crystal  system  theory  remark  result
MoOCl4 precursor or reactant on a fluorinated α-Al2O3(0001) surface with 15.3 bridging fluorine atoms per nm²  molecular adsorption, coverage 0.73 nm⁻²  r²SCAN+rVV10  -  surface distortion energy 0.00 eV; adsorbate deformation energy 0.00 eV; ΔE_int of the deformed adsorbate and slab -0.46 eV; Ec^nl contribution to E_ads -0.36 eV; ΔZPE_ads 0.01 eV; ω_max of the adsorbate (harmonic) 1055 cm-1
AlMe2Cl adsorbed on bare β-Si3N4(0001)  coverage 0.67 per nm², intact  r²SCAN+rVV10  the surface is metastable, as it has a lower form; at best metastable, as a reacted form is lower in r2SCAN+rVV10  surface distortion energy 1.08 eV; adsorbate deformation energy 4.04 eV; ΔE_int of the deformed adsorbate and slab -9.30 eV; Ec^nl contribution to E_ads -0.42 eV